Computed values

When the Cr interstitial (Cr_i) in polar orthorhombic HfO2 (Pca21, orthorhombic) is calculated with HSE06, the minimum Cr–O interatomic distance in charge state +5 is 1.72 Å, the minimum Cr–O interatomic distance in charge state +4 is 1.84 Å, the minimum Cr–O interatomic distance in charge state +3 is 1.89 Å, the minimum Cr–O interatomic distance in charge state +2 is 1.92 Å, the minimum Cr–O interatomic distance in charge state +1 is 1.95 Å and the minimum Cr–O interatomic distance in charge state 0 is 1.95 Å.